{"compound": "Nb2Au intermetallic", "system": "(100) thin film, about 8 Å thick, with Zr for the outermost Nb", "method": "PBEsol", "nearest-neighbor distance averaged over all atoms [Å]": 2.796, "thickness excluding van der Waals radii [Å]": 6.767, "first-neighbor distance from a substitutional site to the film's host atoms [Å]": 2.801}
{"compound": "SrGaBi", "space_group": "Pnma", "system": "(100) surface, 12.5 Å film", "method": "PBEsol+D3(BJ)", "remark": "doubtful: it includes the strain energy of another functional's geometry", "specific surface energy [J/m2]": 0.96}
{"compound": "ordered Ag2S0.5Se0.5", "space_group": "P4mm", "system": "substitutional Hg impurity at the Ag site, 1 in 16", "method": "PBEsol", "remark": "doubtful: the moment doesn't fit the electron count, so bands are partly filled on this k-mesh", "total spin moment m_s of the cell [Bohr magnetons]": 0.599, "maximum local spin moment [Bohr magnetons]": 0.093}
{"compound": "SrNi2Si2N", "space_group": "I4/mmm", "system": "substitutional La impurity at the Sr site, 1 in 5", "method": "r2SCAN", "energy of substitution [eV]": -0.86}
{"compound": "Ca2Zn3Al intermetallic", "space_group": "P63/mmc", "system": "substitutional Mg impurity at the Zn site, 1 in 18", "method": "rev-vdW-DF2", "remark": "doubtful: it includes the strain energy of another functional's geometry", "energy of substitution [eV]": 0.36}
{"compound": "Ag2CuPSe4", "space_group": "I-4", "system": "substitutional As impurity at the P site, 1 in 5", "method": "r²SCAN+SOC", "energy of substitution [eV]": 0.26}
{"compound": "MgPSe3", "space_group": "R-3", "system": "freestanding sheet, 1 layer", "method": "r²SCAN+rVV10", "EA [eV]": 3.73}
{"compound": "Mg2CdHgTe2Se2", "space_group": "P1", "method": "HLE17", "directionally averaged hole effective mass (harmonic mean) [m₀]": 0.466}
{"compound": "HfZrAsP", "space_group": "P63mc", "system": "substitutional Se impurity at the P site, 1 in 8", "method": "r2SCAN", "energy of substitution [eV]": 0.82}
{"compound": "Hf3S3Se2Te", "system": "freestanding sheet", "method": "mTASK", "remark": "doubtful", "ionization potential (IP) [eV]": 5.23}
{"compound": "TiPt12In3", "space_group": "P4/mmm", "system": "neutral Pt vacancy (site 3 of 5), 32-atom cell", "method": "r2SCAN", "average DOS within approximately ±0.4 eV of the Fermi level [states/eV per atom]": 0.570}
{"compound": "Fe3Si (triiron silicide)", "space_group": "Fm-3m", "measured": "ordered moment 2.23 μB (DO3, for Fe, D site, 8 nearest Fe neighbours, neutron diffraction)", "method": "rMGGAC", "average DOS within approximately ±0.4 eV of the Fermi level [states/eV per atom]": 0.712, "DOS spin polarization near E_F [%]": -45.95, "maximum local spin moment [Bohr magnetons]": 2.622}
{"compound": "TaNbWAl9", "space_group": "Fmm2", "system": "neutral Ta-on-Al antisite (next to 8 Al, 1 Nb, 1 Ta and 2 W), 36-atom cell", "method": "rev-vdW-DF2", "average DOS within approximately ±0.4 eV of the Fermi level [states/eV per atom]": 0.290}
{"compound": "V3Co7 intermetallic", "space_group": "C2/m", "system": "(100) surface, 6.2 Å film", "method": "EV93", "remark": "doubtful", "magnetic moment per atom [Bohr magnetons per atom]": 0.29}
{"compound": "(110) SrPS4 surface", "space_group": "P-1", "system": "10.8 Å film", "method": "PET-MAD-S 1.6 (machine-learned potential)", "specific surface energy [J/m2]": 0.06}
{"compound": "Zr2PdGe2", "space_group": "P4/mbm", "method": "HSE06", "remark": "doubtful: it includes the strain energy of another functional's geometry", "E_f [eV/atom]": -0.92}
{"compound": "K2ZrF6", "space_group": "C2/c", "system": "(110) surface, 11.3 Å film", "method": "HSE06", "ionization potential (IP) [eV]": 8.63}
{"compound": "hexagonal lithium peroxide", "space_group": "P63/mmc", "system": "substitutional Ti impurity at the Li site (site 2 of 2), 1 in 16", "method": "r²SCAN+SOC", "total spin moment m_s of the cell [Bohr magnetons]": 2.984, "maximum local spin moment [Bohr magnetons]": 0.414, "largest magnitude of the atomic orbital moment μ_L [Bohr magnetons]": 0.002}
{"compound": "W2Cr intermetallic", "system": "(101) thin film, about 12 Å thick ({310} on the underlying cubic axes), with Si for the outermost W", "method": "HISS", "average DOS within approximately ±0.2 eV of the Fermi level [states/eV per atom]": 0.322}
{"compound": "Rh2Co3 intermetallic", "space_group": "P-6m2", "method": "PBEsol", "average DOS within approximately ±0.4 eV of the Fermi level [states/eV per atom]": 1.226, "DOS spin polarization near E_F [%]": -15.62, "maximum local spin moment [Bohr magnetons]": 1.739}
{"compound": "Sc4GeN3", "space_group": "P63/mmc", "method": "r²SCAN+SOC", "average DOS within approximately ±0.4 eV of the Fermi level [states/eV per atom]": 0.170}
{"compound": "SrAgO2", "space_group": "C2/m", "system": "(110) surface, 14.3 Å film", "method": "r²SCAN+rVV10", "electron work function [eV]": 5.41}
{"compound": "FeNb2O6 (iron(II) niobate)", "space_group": "C2/m", "system": "(001) surface, 17.9 Å film", "method": "PBEsol+DMFT", "maximum long-time d-shell magnetic moment in the paramagnetic phase [Bohr magnetons]": 3.864, "maximum equal-time d-shell moment [Bohr magnetons]": 3.885}
{"compound": "(100) ordered GaP0.6As0.4 surface", "space_group": "C2", "system": "17.5 Å film", "method": "WC", "ionization potential (IP) [eV]": 4.76}
{"compound": "Fe4IrAl5 intermetallic", "space_group": "P4/mmm", "system": "(110) surface, 6.1 Å film", "method": "PBEsol", "nearest-neighbor distance averaged over all atoms [Å]": 2.462, "slab thickness between the outermost nuclei [Å]": 4.399, "shortest interatomic contact [Å]": 2.415}
{"compound": "AgSeO3", "space_group": "P-1", "system": "freestanding sheet, 1 layer", "method": "rev-vdW-DF2", "cleaving energy [J/m2]": 0.31}
{"compound": "sodalite-type tetracalcium trialuminate", "system": "substitutional As impurity at the Al site, 8.33% As", "method": "HSE06", "cell length a [Å]": 8.752, "average nearest-neighbor distance at the 4-coordinate dopant site [Å]": 2.035, "volume change per atom [%]": -1.792}
{"compound": "lanthanum iron carbide (LaFe2C2)", "space_group": "Fddd", "system": "(010) surface, 4.3 Å film", "method": "optB88-vdW", "average DOS within approximately ±0.2 eV of the Fermi level [states/eV per atom]": 0.833}
{"compound": "Hf2CSn", "space_group": "R-3m", "system": "neutral Hf vacancy, 28-atom cell, from the pure elements", "method": "MS-PBEl", "remark": "doubtful: it includes the strain energy of another functional's geometry", "energy of formation [eV]": 3.21}
{"compound": "beryllium zinc selenide (Be3ZnSe4)", "space_group": "P-43m", "system": "substitutional I impurity at the Se site, 1 in 32", "method": "r2SCAN", "cell length a [Å]": 5.309, "average nearest-neighbor distance at the 4-coordinate dopant site [Å]": 2.598, "volume change per atom [%]": 0.903}
{"compound": "AuOCl (gold oxychloride)", "space_group": "R-3", "system": "substitutional H impurity at the O site, 1 in 12", "method": "r²SCAN+D3(BJ)", "remark": "doubtful: it includes the strain energy of another functional's geometry", "energy of substitution [eV]": 1.57}
{"compound": "Ni4AuGa3 intermetallic", "space_group": "P4/mmm", "system": "neutral Ni-on-Ga antisite (site 2 of 3), 32-atom cell, from the pure elements", "method": "r2SCAN", "energy of formation [eV]": 1.05}